Computed values

2×2 adatom structure of clean Ge(111), reaction Si4H10(g) → Si2H5* + Si2H5* (dissociative adsorption; Si2H5 goes to the Ge rest atom and Si2H5 to the Ge adatom) at an adatom and the nearest rest atom (bare Ge and bare Ge), 1.66 nm² simulation cell
functional: r2SCAN+rVV10
distance between Si and Ge at the transition state, the shorter of two bonds the reaction forms: 2.69 Å
TS bond distance Si-Ge, longer of the two bonds formed in the reaction: 2.79 Å
R(Si-Si) in the transition-state geometry, bond broken: 2.58 Å
lower bound on the imaginary frequency of the transition state: 175 1/cm